According to LAK on r2SCAN geometries, a Zn atom (bonded to 5 O at 1.98 to 2.35 Å) in InGaZnO4 in the amorphous phase (defect-free, melt-quenched sample 1) (remark: such values missed their lab check; a learned potential made the glass) has a ⁶⁷Zn NMR quadrupolar coupling parameter C_Q of 16.9 MHz.
At the rev-vdW-DF2 level, SiFCH3(ads) → SiCH3(ads) + F(ads) on Si-terminated RhSi(011) (MnP type, axes b < a < c) (remark: this method missed its lab check) shows a forward activation barrier from the adsorbed reactant of 0.38 eV.
At the transition-state theory on HSE06-D3(BJ)//r2SCAN+rVV10 level, the reaction N-H* + AlCl3 → N-AlCl2* + HCl on a-Si3N4 with 4.3 NH2/nm² and 4.3 NH/nm² (1.16 nm² surface unit cell, gas-phase pressure of 10 Pa) (remark: not checked against measurements; its edge-sharing tetrahedra may be unusually reactive; one patch of a glass that a learned potential made; the adsorbed by-product has given its proton to another atom; the slab has a lower form) shows an Arrhenius activation energy for desorption of the gaseous product at 250 °C of 0.86 eV and a log10(k_des/s⁻¹) of the gaseous product at 250 °C of 8.2.
At the PBEsol on HSE06 geometries level, the model's 56 O atoms bonded to two Si in the amorphous SiO2 in a stack of a-SiO2-coated a-InGaZnO4 (model structure 2) (remark: atoms' shifts narrowly missed their lab check; one small model of the interface; includes this model's interface dipole) shows a site-averaged O 1s XPS binding energy shift from the mean peak position inside the amorphous InGaZnO4 (initial-state approximation) of -0.09 eV, a minimum O 1s binding energy shift without final-state screening, measured from the average line inside the amorphous InGaZnO4 of -0.65 eV and a highest initial-state O 1s binding energy shift with respect to the average inside the a-InGaZnO4 of 0.50 eV.
At the r²SCAN level, a P_Co substitutional defect at the Σ5 (310)[001] symmetric tilt GB in CoSi2 (fluorite) (Co-site substitution at the site of greatest compression, GB area per solute 0.89 nm²) (remark: not checked against measurements) shows a segregation energy from substitutional solution in the CoSi2 bulk (negative when the solute is bound) of 0.99 eV.
At the r²SCAN level, an O atom (bonded to 2 In and 2 Zn; 3.68 Å from the defect) at an O vacancy (charge 0; the missing O was bonded to 1 In and 3 Zn; nearest metals Zn at 1.7 Å, Zn at 1.8 Å, Zn at 2.1 Å, In at 2.2 Å and Zn at 2.9 Å) in amorphous In-Zn oxide (In:Zn = 1:5) (remark: such values missed their lab check; a learned potential made the glass; it may ionize in a larger cell) shows a C_Q(¹⁷O) of -3.15 MHz and an electric-field-gradient (EFG) asymmetry η of 0.65.
At the PBE0-D3(BJ) level, the gas-phase reaction W(OEt)5 → WH(OEt)4 + MeCHO (remark: not checked against measurements; the saddle lies below the separated products) shows a ΔH‡ (298 K), one step of 166.4 kJ/mol and a single-step entropy of the transition state relative to the reactants at 298 K and 1 bar of -8 J/(mol K).
According to a mean-field microkinetic model on rev-vdW-DF2 (worse than guessing on published processes), thermal ALD of Mo on Mo(110) from MoHCp(CO)3, then O2, then H2 (doses: 10 Pa for 2 s then 100 Pa for 10 s then 100 Pa for 10 s, with 5 s purges) (remark: this model missed its lab check; the model has no sink for the precursor's carbon, so any that stays limits growth; saturation is unsure, as dense layers rebuild the surface; self-limited growth, with solid MoO2 favoured) has a net GPC (Mo, 300 °C) of 5.7 atoms/nm².